DFT results

Mo6B3C (Amm2) by DFT-r2SCAN → a 3.130 angstrom, cell length b 8.427 angstrom, c 8.513 angstrom, volumetric mass density 9.172 g cm⁻³, average nearest-neighbor distance ⟨d_NN⟩ 2.189 angstrom, longest center-to-vertex distance in the C coordination polyhedron 2.420 angstrom
ZrOs (R3̄m) by DFT-PBEsol → a 4.593 angstrom, c 5.628 angstrom, volumetric mass density 13.64 g cm⁻³, average nearest-neighbor distance ⟨d_NN⟩ 2.813 angstrom, Zr–neighbour distance averaged over the 8 closest atoms 2.813 angstrom
Sn₂As₂Te₅ (P3̄m1), -2% isotropic strain within the (0001) plane by r²SCAN+rVV10 → a 4.143 angstrom, c 17.70 angstrom, volumetric mass density 6.472 g cm⁻³, average nearest-neighbor distance ⟨d_NN⟩ 2.954 angstrom, smallest first-neighbour distance of tellurium 2.820 angstrom, longest center-to-vertex distance in the Te coordination polyhedron 3.111 angstrom
In₂AlGaSe₄ (P1), +1.6% isotropic strain within the (001) plane by DFT-PBEsol → a 6.264 angstrom, cell length b 6.380 angstrom, c 6.795 angstrom, volumetric mass density 5.077 g cm⁻³, average nearest-neighbor distance ⟨d_NN⟩ 2.571 angstrom, smallest first-neighbour distance of gallium 2.427 angstrom
K₂InBr₅ (C2) by DFT-r2SCAN (remark: doubtful: two programs disagree under PBEsol) → a 13.92 angstrom
HfAuIn (F4̄3m) by DFT-r2SCAN → a 6.422 angstrom, volumetric mass density 12.29 g cm⁻³, average nearest-neighbor distance ⟨d_NN⟩ 2.781 angstrom, smallest first-neighbour distance of gold 2.781 angstrom, longest center-to-vertex distance in the Au coordination polyhedron 2.781 angstrom
CaSiTeO₆ (P6̄c2), ε_[0001] = +4.5%, uniaxial by DFT-r2SCAN → a 4.887 angstrom, c 10.74 angstrom, volumetric mass density 4.362 g cm⁻³, average nearest-neighbor distance ⟨d_NN⟩ 1.887 angstrom, smallest first-neighbour distance of tellurium 1.923 angstrom, longest center-to-vertex distance in the Te coordination polyhedron 1.923 angstrom
Ga5As2Sb3 (I-4m2) by DFT-r2SCAN → a 4.215 angstrom, c 29.63 angstrom, volumetric mass density 5.450 g cm⁻³, average nearest-neighbor distance ⟨d_NN⟩ 2.565 angstrom
ZrS₂Br₂ (C2/m) by HSE06+D3 → a 6.753 angstrom, cell length b 12.05 angstrom, c 7.144 angstrom, volumetric mass density 3.849 g cm⁻³, average nearest-neighbor distance ⟨d_NN⟩ 2.415 angstrom, β angle of the conventional unit cell 110.7 degrees
Ba₂SeF₂ (I4/mmm) by DFT-r2SCAN → a 4.206 angstrom, c 13.78 angstrom, volumetric mass density 5.335 g cm⁻³, average nearest-neighbor distance ⟨d_NN⟩ 2.804 angstrom
Au₂SnSb (R3̄m) by DFT-PBEsol → a 4.062 angstrom, c 18.92 angstrom, volumetric mass density 11.69 g cm⁻³, average nearest-neighbor distance ⟨d_NN⟩ 2.826 angstrom
TaWSe₃Te (P3m1), -1.5% isotropic strain within the (0001) plane by r²SCAN+rVV10 → a 3.378 angstrom, c 13.42 angstrom, volumetric mass density 9.129 g cm⁻³, average nearest-neighbor distance ⟨d_NN⟩ 2.586 angstrom, smallest first-neighbour distance of selenium 2.546 angstrom, longest center-to-vertex distance in the Se coordination polyhedron 2.555 angstrom
Bi₄SeTe₅ (R3̄m), ε_[11̄00] = +1.6%, uniaxial by r²SCAN+rVV10 → a 4.395 angstrom, c 61.76 angstrom, volumetric mass density 7.560 g cm⁻³, average nearest-neighbor distance ⟨d_NN⟩ 3.079 angstrom, smallest first-neighbour distance of selenium 3.104 angstrom, longest center-to-vertex distance in the Se coordination polyhedron 3.116 angstrom
In4P3As (Pmm2) by DFT-r2SCAN → a 4.212 angstrom, cell length b 8.429 angstrom, c 5.951 angstrom, volumetric mass density 4.928 g cm⁻³, average nearest-neighbor distance ⟨d_NN⟩ 2.568 angstrom
PtNi2Ga (I-4m2) by DFT-r2SCAN → a 3.751 angstrom, c 7.117 angstrom, volumetric mass density 12.68 g cm⁻³, average nearest-neighbor distance ⟨d_NN⟩ 2.585 angstrom
Mg₄RhNi (I422) by DFT-r2SCAN → a 6.172 angstrom, c 5.540 angstrom, volumetric mass density 4.073 g cm⁻³, average nearest-neighbor distance ⟨d_NN⟩ 2.652 angstrom
HfRuFeGe (F-43m) by DFT-r2SCAN → a 6.094 angstrom, volumetric mass density 11.97 g cm⁻³, average nearest-neighbor distance ⟨d_NN⟩ 2.639 angstrom, Hf–neighbour distance averaged over the 8 closest atoms 2.639 angstrom
Ta3In (P4/mmm), +1.6% uniaxial strain along [001] by DFT-r2SCAN → a 3.416 angstrom, c 6.455 angstrom, volumetric mass density 14.50 g cm⁻³, average nearest-neighbor distance ⟨d_NN⟩ 2.868 angstrom, smallest first-neighbour distance of indium 2.986 angstrom, longest center-to-vertex distance in the In coordination polyhedron 3.416 angstrom
Cs3Ag2I (P4/mmm) by DFT-r2SCAN → a 4.518 angstrom, c 13.51 angstrom, volumetric mass density 4.465 g cm⁻³, average nearest-neighbor distance ⟨d_NN⟩ 3.891 angstrom, Ag–neighbour distance averaged over the 14 closest atoms 4.149 angstrom
Ti₂Te (P6₃/mmc) by DFT-r2SCAN → a 3.419 angstrom, c 11.96 angstrom, volumetric mass density 6.127 g cm⁻³, average nearest-neighbor distance ⟨d_NN⟩ 2.783 angstrom
w-BN (P63mc) by DFT-r2SCAN → a 2.547 angstrom, c 4.212 angstrom, volumetric mass density 3.485 g cm⁻³, average nearest-neighbor distance ⟨d_NN⟩ 1.562 angstrom, smallest first-neighbour distance of nitrogen 1.562 angstrom, longest center-to-vertex distance in the N coordination polyhedron 1.578 angstrom; vs expt.: a = 2.55, c = 4.213 Å (w-BN, 298 K, X-ray structural analysis), density 3.47 g/cm³ (wurtzite, calculated from X-ray data)
Cu2ZnSnSe3Te (Cm), -1.2% biaxial strain in the (001) plane by DFT-r2SCAN → a 8.134 angstrom, cell length b 8.072 angstrom, c 7.152 angstrom, volumetric mass density 5.798 g cm⁻³, average nearest-neighbor distance ⟨d_NN⟩ 2.455 angstrom, smallest first-neighbour distance of zinc 2.469 angstrom
HgZn₃STe₃ (R3m) by DFT-r2SCAN → a 4.276 angstrom, c 42.20 angstrom, volumetric mass density 6.051 g cm⁻³, average nearest-neighbor distance ⟨d_NN⟩ 2.561 angstrom
Ba₃Hf₃Sb₂P₄ (P1̄) by DFT-r2SCAN → a 7.085 angstrom, cell length b 7.138 angstrom, c 7.758 angstrom, volumetric mass density 6.720 g cm⁻³, average nearest-neighbor distance ⟨d_NN⟩ 2.812 angstrom
SrBi₂ZrO₆ (R3), P = 2 GPa by DFT-r2SCAN → a 6.002 angstrom, c 14.82 angstrom, volumetric mass density 7.464 g cm⁻³, average nearest-neighbor distance ⟨d_NN⟩ 2.181 angstrom, smallest first-neighbour distance of oxygen 2.053 angstrom, longest center-to-vertex distance in the O coordination polyhedron 2.403 angstrom
Cs₂PdH₆ (Fm3̄m), P = 3 GPa by DFT-r2SCAN → a 8.539 angstrom, volumetric mass density 4.036 g cm⁻³, average nearest-neighbor distance ⟨d_NN⟩ 1.943 angstrom, average Cs-site bond length (12 nearest neighbors) 3.062 angstrom
Ti₂MoAl (P4/mmm) by DFT-r2SCAN → a 3.252 angstrom, c 6.078 angstrom, volumetric mass density 5.649 g cm⁻³, average nearest-neighbor distance ⟨d_NN⟩ 2.732 angstrom
Ta₂Mo₃C₂N₃ (P6̄m2) by DFT-r2SCAN → a 2.929 angstrom, c 14.18 angstrom, volumetric mass density 11.28 g cm⁻³, average nearest-neighbor distance ⟨d_NN⟩ 2.188 angstrom
1T-TaS₂, ε_[112̄0] = +3.6%, uniaxial by r²SCAN+D3(BJ) → a 3.374 angstrom, c 5.888 angstrom, volumetric mass density 6.867 g cm⁻³, average nearest-neighbor distance ⟨d_NN⟩ 2.461 angstrom, smallest first-neighbour distance of sulfur 2.461 angstrom, longest center-to-vertex distance in the S coordination polyhedron 2.479 angstrom; vs expt.: unstrained TaS2 (1T, P-3m1): a = 3.346, c = 5.859 Å; unstrained TaS2 (1s, P-3m1): density 7.16 g/cm³ (x-ray)
Ni₆Ge₂Si (P6̄2m), +1% isotropic strain within the (0001) plane by DFT-PBEsol → a 6.433 angstrom, c 2.833 angstrom, volumetric mass density 8.593 g cm⁻³, average nearest-neighbor distance ⟨d_NN⟩ 2.334 angstrom, smallest first-neighbour distance of nickel 2.285 angstrom, longest center-to-vertex distance in the Ni coordination polyhedron 2.833 angstrom
Be₂ZnCdSe₄ (Pm) by DFT-r2SCAN → a 5.523 angstrom, cell length b 3.866 angstrom, c 7.885 angstrom, volumetric mass density 5.047 g cm⁻³, average nearest-neighbor distance ⟨d_NN⟩ 2.307 angstrom, β angle of the conventional unit cell 90.02 degrees
TlTaF₆ (R3̄) by DFT-PBEsol → a 6.649 angstrom, c 16.29 angstrom, volumetric mass density 3.987 g cm⁻³, average nearest-neighbor distance ⟨d_NN⟩ 2.020 angstrom